Q: What does r2SCAN fit to orders, mean field give for Cr2HgSe3S (space group Imm2)?
A: The MFA Curie temperature from a fit to different magnetic orderings is 307 K.

Task: estimate the r2SCAN+U+rVV10 fit to orders, mean field result for CrVO4H (space group Pm).
Answer: MFA Curie temperature from a fit to different magnetic orderings 211 K

Task: estimate the r2SCAN+U fit to orders, mean field result for Ac2MnNiO6 (space group R-3) (transition: Curie).
Answer: MFA Curie temperature from a fit to different magnetic orderings 497 K

Task: estimate the r2SCAN+U+rVV10 fit to orders, mean field result for CrK2Cl4 (space group Cmce).
Answer: MFA Curie temperature from a fit to different magnetic orderings 376 K

Q: What does r2SCAN+U fit to orders give for CrFeMn2O6 (space group Ibca) (transition: Curie)?
A: The MFA Curie temperature from a fit to different magnetic orderings is 253 K, the Curie–Weiss temperature ΘCW from exchange parameters fitted to magnetic orderings is -108 K, the width of the magnon spectrum from mapping the energies of magnetic orders onto a spin model is 83 meV and the spin-wave stiffness constant from a fit to the energies of magnetic configurations is 177 meV Å².

Q: What does r2SCAN+U fit to orders give for FeVSb2O8 (space group Imm2) (transition: Curie)?
A: The MFA Curie temperature from a fit to different magnetic orderings is 152 K, the Curie–Weiss temperature ΘCW from exchange parameters fitted to magnetic orderings is -212 K and the width of the magnon spectrum from mapping the energies of magnetic orders onto a spin model is 49 meV.

Task: estimate the r2SCAN+rVV10 fit to orders, mean field result for NiMn2TiO6 (space group R3) (transition: Curie).
Answer: MFA Curie temperature from a fit to different magnetic orderings 289 K

Task: estimate the r2SCAN+U fit to orders result for Mn7Ni4CdF24 (space group P312) (transition: Curie).
Answer: MFA Curie temperature from a fit to different magnetic orderings 95 K, Curie–Weiss temperature ΘCW from exchange parameters fitted to magnetic orderings -61 K, width of the magnon spectrum from mapping the energies of magnetic orders onto a spin model 38 meV and spin-wave stiffness constant from a fit to the energies of magnetic configurations 36 meV Å²

Task: estimate the r2SCAN+U fit to orders, mean field result for 1T-MnO2 (space group P-3m1) (transition: Curie).
Answer: MFA Curie temperature from a fit to different magnetic orderings 150 K

Task: estimate the r2SCAN+U fit to orders, mean field result for MnMgO3 (space group R3c) (transition: Curie).
Answer: MFA Curie temperature from a fit to different magnetic orderings 137 K

Task: estimate the r2SCAN+U fit to orders, mean field result for CrPdKF6 (space group P4/nmm).
Answer: MFA Curie temperature from a fit to different magnetic orderings 150 K

Q: What does r2SCAN+U fit to orders give for Mn2O3 (space group Cc) (transition: Curie)?
A: The MFA Curie temperature from a fit to different magnetic orderings is 240 K, the Curie–Weiss temperature ΘCW from exchange parameters fitted to magnetic orderings is 240 K, the width of the magnon spectrum from mapping the energies of magnetic orders onto a spin model is 66 meV and the spin-wave stiffness constant from a fit to the energies of magnetic configurations is 55 meV Å².
Experiment gives Mn2O3 (phase not stated) a Curie-Weiss temperature of -188 K.

Task: estimate the r2SCAN+U fit to orders, mean field result for PdNiF6 (space group R-3).
Answer: MFA Curie temperature from a fit to different magnetic orderings 14 K

Q: What does r2SCAN+rVV10 fit to orders, mean field give for Cs2CoMnF6 (space group I4/mmm) (transition: Curie)?
A: The MFA Curie temperature from a fit to different magnetic orderings is 231 K.

Task: estimate the r2SCAN+rVV10 fit to orders, mean field result for BeMn2Li3P3 (space group Cm) (transition: Curie).
Answer: MFA Curie temperature from a fit to different magnetic orderings 1671 K

Task: estimate the r2SCAN+U fit to orders result for YCrO4 (space group I41/amd) (transition: Curie).
Answer: MFA Curie temperature from a fit to different magnetic orderings 60 K, Curie–Weiss temperature ΘCW from exchange parameters fitted to magnetic orderings 60 K, width of the magnon spectrum from mapping the energies of magnetic orders onto a spin model 59 meV and spin-wave stiffness constant from a fit to the energies of magnetic configurations 89 meV Å²

Q: What does r2SCAN+U fit to orders give for V16Cr3O18F2 (space group P-1) (transition: Curie)?
A: The MFA Curie temperature from a fit to different magnetic orderings is 1007 K, the Curie–Weiss temperature ΘCW from exchange parameters fitted to magnetic orderings is -1753 K and the width of the magnon spectrum from mapping the energies of magnetic orders onto a spin model is 253 meV.

Task: estimate the r2SCAN+U fit to orders, mean field result for LiCo2CrO4 (space group P2/m) (transition: Curie).
Answer: MFA Curie temperature from a fit to different magnetic orderings 213 K

Task: estimate the r2SCAN+U fit to orders, mean field result for SnCrO4 (space group I41md) (transition: Curie).
Answer: MFA Curie temperature from a fit to different magnetic orderings 338 K

Task: estimate the r2SCAN+U+rVV10 fit to orders, mean field result for VCrO4 (space group Cc).
Answer: MFA Curie temperature from a fit to different magnetic orderings 103 K

Q: What does r2SCAN+U fit to orders, mean field give for V2CrSbO8 (space group C2/m) (transition: Curie)?
A: The MFA Curie temperature from a fit to different magnetic orderings is 171 K.

Task: estimate the r2SCAN+U fit to orders result for FeMnLiF6 (space group R3) (transition: Curie).
Answer: MFA Curie temperature from a fit to different magnetic orderings 394 K, Curie–Weiss temperature ΘCW from exchange parameters fitted to magnetic orderings -440 K and width of the magnon spectrum from mapping the energies of magnetic orders onto a spin model 42 meV

Task: estimate the r2SCAN+U fit to orders result for Co2KF6 (space group F-43m) (transition: Curie).
Answer: MFA Curie temperature from a fit to different magnetic orderings 430 K

Task: estimate the r2SCAN fit to orders, mean field result for CrFeMnS4 (space group Imma) (transition: Curie).
Answer: MFA Curie temperature from a fit to different magnetic orderings 1281 K